1. amorphous In-Ga-Zn oxide (In:Ga:Zn = 2:1:2), In atom (with a share of the trapped electrons; neighbours O at 2.14, 2.15, 2.20 and 2.34 Å; nearest metal Ga at 2.69 Å; 1.87 Å from the defect) at an O vacancy holding one H (charge -1; as H on metal; the missing O was bonded to 1 In, 1 Ga and 2 Zn; nearest metals Ga at 1.5 Å, In at 1.9 Å, Zn at 2.2 Å, In at 3.0 Å and In at 3.6 Å): r2SCAN meta-GGA (remark: a learned potential made the glass; metals trap two of the electrons, and in HSE06 such forms are almost never as stable as charge +1) gain ΔNs in sphere-integrated s-state occupation, referenced to the same atom in the defect-free system 0.10
2. amorphous In-Ga-Zn oxide (In:Ga:Zn = 1:1:4), Zn atom (with a share of the trapped electrons; neighbours O at 1.97, 2.09 and 2.11 Å; nearest metal Zn at 2.42 Å; 1.53 Å from the defect) at an O vacancy holding one H (charge -1; as H on metal; the missing O was bonded to 4 Zn; nearest metals Zn at 1.5 Å, Zn at 1.7 Å, In at 2.1 Å, Zn at 2.7 Å and Zn at 3.3 Å): r2SCAN meta-GGA (remark: a learned potential made the glass; it may ionize in a larger cell; metals trap two of the electrons, and in HSE06 such forms are almost never as stable as charge +1) gain ΔNs in sphere-integrated s-state occupation, referenced to the same atom in the defect-free system 0.08
3. a-InGaO (In:Ga = 1:1), In atom (with a share of the trapped electrons; neighbours O at 2.09, 2.13, 2.19 and 2.26 Å; nearest metal Ga at 3.01 Å; 1.82 Å from the defect) at an O vacancy (charge 0; the missing O was bonded to 3 In and 1 Ga; nearest metals Ga at 1.8 Å, In at 1.8 Å, In at 2.2 Å, In at 2.5 Å and Ga at 3.3 Å): r2SCAN meta-GGA (remark: a learned potential made the glass) gain ΔNs in sphere-integrated s-state occupation, referenced to the same atom in the defect-free system 0.09
4. amorphous multicomponent oxide with In, Ga and Zn cations in a mole ratio of 2:3:1, Ga atom (with a share of the trapped electrons; neighbours O at 1.83, 1.87 and 1.90 Å; nearest metal Ga at 2.59 Å; 1.48 Å from the defect) at an O vacancy (charge 0; the missing O was bonded to 1 In and 2 Ga; nearest metals Ga at 1.5 Å, Ga at 1.5 Å, In at 2.3 Å, Ga at 2.7 Å and Ga at 3.5 Å): r2SCAN meta-GGA (remark: a learned potential made the glass) gain ΔNs in sphere-integrated s-state occupation, referenced to the same atom in the defect-free system 0.06
5. InGaZnO₄ (amorphous, low density, 4.75 g/cm³), In atom (with a share of the trapped electrons; neighbours O at 2.13, 2.15, 2.19, 2.22 and 2.46 Å; nearest metal Ga at 2.62 Å; 3.14 Å from the defect) at interstitial H (charge -1; as a hydroxyl; nearest metals Ga at 2.4 Å, Zn at 2.5 Å, In at 2.5 Å, Zn at 3.0 Å and In at 3.0 Å): r2SCAN meta-GGA (remark: a learned potential made the glass; it may ionize in a larger cell; metals trap two of the electrons, and in HSE06 such forms are almost never as stable as charge +1) gain ΔNs in sphere-integrated s-state occupation, referenced to the same atom in the defect-free system 0.05
6. amorphous multicomponent oxide with In, Ga and Zn cations in a mole ratio of 1:2:1, Ga atom (with a share of the trapped electrons; neighbours O at 1.86, 1.99, 2.03 and 2.07 Å; nearest metal Ga at 2.61 Å; 1.84 Å from the defect) at an O vacancy (charge 0; the missing O was bonded to 3 Ga; nearest metals Ga at 1.6 Å, Ga at 1.8 Å, Ga at 2.4 Å, Zn at 2.7 Å and Ga at 3.5 Å): r2SCAN meta-GGA (remark: a learned potential made the glass) gain ΔNs in sphere-integrated s-state occupation, referenced to the same atom in the defect-free system 0.05
7. amorphous multicomponent oxide with In, Ga and Zn cations in a mole ratio of 3:2:1, In atom (with a share of the trapped electrons; neighbours O at 2.15, 2.22, 2.26, 2.27 and 2.30 Å; nearest metal In at 2.81 Å; 2.7 Å from the defect) at interstitial H (charge -1; as a hydroxyl; nearest metals Zn at 2.3 Å, Ga at 2.5 Å, In at 2.7 Å, In at 2.7 Å and In at 2.7 Å): r2SCAN meta-GGA (remark: a learned potential made the glass; it may ionize in a larger cell; metals trap two of the electrons, and in HSE06 such forms are almost never as stable as charge +1; includes a lasting rearrangement of the glass) gain ΔNs in sphere-integrated s-state occupation, referenced to the same atom in the defect-free system 0.08
8. amorphous In-Ga-Zn oxide (In:Ga:Zn = 1:3:2), Ga atom (with a share of the trapped electrons; neighbours O at 1.84, 1.85 and 1.89 Å; nearest metal Ga at 2.87 Å; 1.67 Å from the defect) at an O vacancy (charge 0; the missing O was bonded to 2 Ga and 1 Zn; nearest metals Ga at 1.6 Å, Ga at 1.7 Å, Zn at 1.8 Å, Ga at 3.7 Å and Zn at 3.9 Å): r2SCAN meta-GGA (remark: a learned potential made the glass) gain ΔNs in sphere-integrated s-state occupation, referenced to the same atom in the defect-free system 0.04
9. amorphous multicomponent oxide with In, Ga and Zn cations in a mole ratio of 4:1:1, In atom (with a share of the trapped electrons; neighbours O at 2.11, 2.15, 2.17 and 2.31 Å; nearest metal In at 2.97 Å; 2.84 Å from the defect) at interstitial H (charge -1; as a hydroxyl; nearest metals In at 2.4 Å, Zn at 2.6 Å, In at 2.8 Å, In at 2.8 Å and In at 3.1 Å): r2SCAN meta-GGA (remark: a learned potential made the glass; metals trap two of the electrons, and in HSE06 such forms are almost never as stable as charge +1; includes a lasting rearrangement of the glass) gain ΔNs in sphere-integrated s-state occupation, referenced to the same atom in the defect-free system 0.07
10. a-InZnO (In:Zn = 1:1), Zn atom (with a share of the trapped electrons; neighbours O at 2.01, 2.03 and 2.04 Å; nearest metal Zn at 2.71 Å; 4.76 Å from the defect) at interstitial H (charge -1; as a hydroxyl; nearest metals In at 2.6 Å, In at 2.7 Å, In at 2.7 Å, Zn at 2.9 Å and Zn at 3.1 Å): r2SCAN meta-GGA (remark: a learned potential made the glass; metals trap two of the electrons, and in HSE06 such forms are almost never as stable as charge +1; includes a lasting rearrangement of the glass) gain ΔNs in sphere-integrated s-state occupation, referenced to the same atom in the defect-free system 0.06
11. amorphous multicomponent oxide with In, Ga and Zn cations in a mole ratio of 5:1:6, In atom (with a share of the trapped electrons; neighbours O at 2.12, 2.13 and 2.28 Å; nearest metal Zn at 2.59 Å; 2.67 Å from the defect) at interstitial H (charge -1; as a hydroxyl; nearest metals In at 2.6 Å, Zn at 2.6 Å, In at 2.7 Å, Zn at 2.7 Å and In at 2.8 Å): r2SCAN meta-GGA (remark: a learned potential made the glass; the structure isn't a minimum in HSE06; it may ionize in a larger cell; metals trap two of the electrons, and in HSE06 such forms are almost never as stable as charge +1) gain ΔNs in sphere-integrated s-state occupation, referenced to the same atom in the defect-free system 0.12
12. amorphous multicomponent oxide with In, Ga and Zn cations in a mole ratio of 1:3:6, Ga atom (with a share of the trapped electrons; neighbours O at 1.84, 1.93 and 1.95 Å; nearest metal Zn at 2.34 Å; 1.53 Å from the defect) at an O vacancy (charge 0; the missing O was bonded to 1 Ga and 2 Zn; nearest metals Ga at 1.5 Å, Zn at 1.6 Å, Zn at 2.6 Å, Ga at 2.9 Å and Zn at 3.7 Å): r2SCAN meta-GGA (remark: a learned potential made the glass; includes a lasting rearrangement of the glass) gain ΔNs in sphere-integrated s-state occupation, referenced to the same atom in the defect-free system 0.13
13. amorphous multicomponent oxide with In, Ga and Zn cations in a mole ratio of 2:1:1, Ga atom (with a share of the trapped electrons; neighbours O at 1.85, 1.85 and 1.97 Å; nearest metal In at 2.77 Å; 5.24 Å from the defect) at interstitial H (charge -1; as a hydroxyl; nearest metals Ga at 2.4 Å, Zn at 2.6 Å, Ga at 2.6 Å, Ga at 2.6 Å and In at 2.9 Å): r2SCAN meta-GGA (remark: a learned potential made the glass; the structure isn't a minimum in HSE06; metals trap two of the electrons, and in HSE06 such forms are almost never as stable as charge +1; includes a lasting rearrangement of the glass) gain ΔNs in sphere-integrated s-state occupation, referenced to the same atom in the defect-free system 0.05
14. a-InGaO (In:Ga = 3:1), Ga atom (with a share of the trapped electrons; neighbours O at 1.85, 1.89 and 1.90 Å; nearest metal In at 2.50 Å; 2.46 Å from the defect) at interstitial H (charge -1; as a hydroxyl; nearest metals Ga at 2.5 Å, Ga at 2.5 Å, In at 2.5 Å, In at 2.6 Å and In at 2.7 Å): r2SCAN meta-GGA (remark: a learned potential made the glass; metals trap two of the electrons, and in HSE06 such forms are almost never as stable as charge +1) gain ΔNs in sphere-integrated s-state occupation, referenced to the same atom in the defect-free system 0.11
15. a-InZnO (In:Zn = 1:3), Zn atom (with a share of the trapped electrons; neighbours O at 1.98, 2.04 and 2.07 Å; nearest metal Zn at 2.60 Å; 1.79 Å from the defect) at an O vacancy (charge 0; the missing O was bonded to 1 In and 3 Zn; nearest metals Zn at 1.8 Å, Zn at 1.8 Å, Zn at 1.8 Å, In at 2.2 Å and Zn at 3.1 Å): r2SCAN meta-GGA (remark: a learned potential made the glass; includes a lasting rearrangement of the glass) gain ΔNs in sphere-integrated s-state occupation, referenced to the same atom in the defect-free system 0.05
16. amorphous multicomponent oxide with In, Ga and Zn cations in a mole ratio of 1:1:2, In atom (with a share of the trapped electrons; neighbours O at 2.14, 2.15, 2.29 and 2.31 Å; nearest metal In at 2.80 Å; 5.02 Å from the defect) at interstitial H (charge -1; as a hydroxyl; nearest metals Ga at 2.4 Å, In at 2.6 Å, Zn at 2.9 Å, Ga at 3.1 Å and Ga at 3.3 Å): r2SCAN meta-GGA (remark: a learned potential made the glass; metals trap two of the electrons, and in HSE06 such forms are almost never as stable as charge +1; includes a lasting rearrangement of the glass) gain ΔNs in sphere-integrated s-state occupation, referenced to the same atom in the defect-free system 0.11